| crystal | symmetry | theory | remark | result | observed |
|---|---|---|---|---|---|
| orthorhombic RbH2AsO4 | - | r2SCAN shifted to the HSE06 gap | - | refractive index at long wavelengths 1.56; electronic permittivity 2.43; refractive index at 589 nm 1.57; birefringence at long wavelengths 0.052; birefringence at 589 nm 0.054; Abbe number 62 | RbH2AsO4 (I-42d): refractive index = 1.5613 (at 546 nm, in the basal plane) |
| ZrCrGe | P-62m | r2SCAN | metallic, and in good metals electrons carry most of the heat | bulk over shear modulus 1.42; longitudinal sound speed 5.87 km/s; transverse sound speed 3.54 km/s; mean sound speed 3.91 km/s; Debye temperature 454 K; minimum lattice thermal conductivity 1.1 W/(m K) | - |
| La2MnGa6 | Fm-3m | r2SCAN | - | mean Bader basin volume (La) 22.3 Å³; mean Bader basin volume (Mn) 14.9 Å³; mean Bader basin volume (Ga) 20.7 Å³ | - |
| Sr5AuIn4 | P4/mmm, no. 123 | r2SCAN | - | width of hyperbolic range 0.00 eV; mean interband ε2 from 800 to 2500 nm 22 | - |